First-principles data

We ran r2SCAN meta-GGA on ordered Ta0.5Nb0.5Mn2 [P-3m1, trigonal] and found that its largest spin moment within a sphere is 2.88 μB.

When Sr2PbMnBr8 [P2/m, monoclinic] is calculated with r2SCAN+U+rVV10, the largest spin moment within a sphere is 4.59 μB.

We ran r2SCAN meta-GGA on ZrCo6Zn5 [Cmmm, orthorhombic] and found that its largest spin moment within a sphere is 1.49 μB and its best other order less best altermagnet is -31 meV per magnetic atom.

When CuMgNiF6 [P4_2nm, tetragonal] is calculated with r2SCAN+U, the largest spin moment within a sphere is 1.74 μB, the mean spin splitting in the top 1 eV of filled states is 0.035 eV, the mean spin splitting in the bottom 1 eV of empty states is 0.067 eV and the best other order less best altermagnet is 0.2 meV per magnetic atom.

We ran r2SCAN meta-GGA on Ti2Se3 [Cc, monoclinic] and found that its largest spin moment within a sphere is 0.50 μB, its mean spin splitting in the top 1 eV of filled states is 0.025 eV, its mean spin splitting in the bottom 1 eV of empty states is 0.026 eV and its best other order less best altermagnet is 0.2 meV per magnetic atom.

When Y2FeAl4Ge2 [I4/mmm, tetragonal] is calculated with r2SCAN meta-GGA, the largest spin moment within a sphere is 1.18 μB.

We ran r2SCAN+U on Cs3PuNb2O8 [P-3m1, trigonal] and found that its largest spin moment within a sphere is 4.42 μB.

When Ca2AgUS5 [Cmc2_1, orthorhombic] is calculated with r2SCAN meta-GGA, the largest spin moment within a sphere is 1.19 μB and the best other order less best altermagnet is -2.7 meV per magnetic atom.

When Zn4Mn5Te3O18 [C2/c, monoclinic] is calculated with r2SCAN+U, the largest spin moment within a sphere is 4.11 μB and the best other order less best altermagnet is -1.6 meV per magnetic atom.

We ran r2SCAN+U on RbGdNiO3 [Cmcm, orthorhombic] and found that its largest spin moment within a sphere is 6.85 μB and its best other order less best altermagnet is -10 meV per magnetic atom.

We ran r2SCAN+rVV10 on Fr2VTeSe2 [C2/m, monoclinic] and found that its largest spin moment within a sphere is 0.50 μB.

We ran r2SCAN+rVV10 on Tl3Pb2US6 [C2/m, monoclinic] and found that its largest spin moment within a sphere is 1.22 μB.